Calculated properties

At the LDA level, LaAgAu₂ (space group No. 139) shows a density of states within about 0.2 eV of the Fermi level of 0.420 states/eV per atom and a mean Fermi velocity of 6.865 10⁵ m/s.
According to optB88-vdW, Ba3SnO4 (space group I4/mmm) has a density of states within about 0.2 eV of the Fermi level of 0.369 states/eV per atom.